r²SCAN+rVV10//rev-vdW-DF2 gives the surface reaction CH3C(CH2)(CH3)NH2* + O* ⟶ CH3C(CH)(CH3)NH2* + OH* on the Ru(0001) slab (remark: the same calculation in rev-vdW-DF2 missed its lab check) a reaction barrier referenced to the separately adsorbed reactants of 1.45 eV.
RPBE//rev-vdW-DF2 gives the reaction CH3OH* + I* → CH3O* + HI* on Mo(321) a reaction barrier referenced to the separately adsorbed reactants of 1.08 eV.